Calculated properties

* amorphous SiO₂ surface with 1.4 free OH/nm², etch step (*O)SiF3 + HF(g) + H2O(g) → *OH + H2O(g) + SiF4(g) (HF breaking the last Si-O back bond, with H2O as the proton's relay; once the site has reacted with 2 HF), Si site, reactant r(Si-F) = 1.56, 1.57, 1.58 Å and r(Si-O) = 1.59 Å, rupture of the 1.59 Å bond, A_cell = 1.45 nm²: r2SCAN+rVV10 (remark: one patch of a glass that a learned potential made; one site of one small amorphous model; the surface is metastable, as it has a lower form) outward surface dipole change per cell from before to after the step, with any gas-phase product removed 0.19 e Å
* silicon (001)-2x1 passivated with chlorine except at the sites involved, reaction F* + H* → HF(g) (recombinative desorption) at the two atoms of one dimer (Ge-F and Ge-H), in-plane supercell area of 2.36 nm²: r2SCAN+rVV10 change in the slab's outward dipole per supercell on going from the initial surface to the saddle point 0.07 e Å, Hirshfeld net atomic charge of the reacting fluorine in the activated complex -0.15 e, Hirshfeld net atomic charge of the reacting hydrogen in the activated complex 0.06 e, Δμz per cell (z outward, surface after the step minus surface before, any gaseous product removed) 0.11 e Å